DFT (r2SCAN) gives interstitial O near the interface of amorphous ZrO2 on amorphous Al2O3 (2.7 Å into the amorphous ZrO2 from interface 1, bonded to 1 Al + 1 O at charge +2, bonded to 3 Al at charge -2, Fermi level at the VBM of amorphous ZrO2, against O2 molecules) (remark: one site in one model; includes a wider rearrangement of the stack; not converged with the cell's size; its depth differs with its charge; not checked against measurements) a ΔE_f, charge state -1 of 2.08 eV and a ΔE_f, charge state -2 of 2.81 eV.
DFT (r2SCAN) predicts that O_i defect in amorphous Ga-Zn oxide, cation ratio Ga:Zn = 1:1 (site that relaxes to a peroxide ion in charge state 0, with one O bonded to two Ga at 1.92 and 1.93 Å and the second O to two Zn at 2.04 and 2.13 Å, E_F = E_CBM, μ referenced to ½O2) (remark: a learned potential made the glass; not checked against measurements, and a related check on crystals missed; one site in one model; may include the glass's own relaxation; includes a lasting rearrangement of the glass) has a ΔE_f (charge -2) of -1.61 eV.
r2SCAN+rVV10//rev-vdW-DF2 gives CH3C(CH3)NC(CH3)NCH(CH2)CH2 adsorbed on Al-terminated NiAl(100) (remark: the same calculation in rev-vdW-DF2 missed its lab check) a formation energy (gas-phase references: CH4, NH3, H2) of 5.03 eV.
HISS gives Ga_Hf near the a-HfO2/a-InGa3Zn2O8 interface (6.1 Å into the amorphous HfO2 from interface 1, at a site bonded to 7 O, Fermi level at the VBM of amorphous InGa3Zn2O8, against α-Ga and hcp Hf) (remark: one site in one model; a hybrid's energy for a metal is a doubtful reference; not checked against measurements) a ΔE_f, charge state 0 of 7.90 eV and a ΔE_f, charge state -1 of 9.98 eV.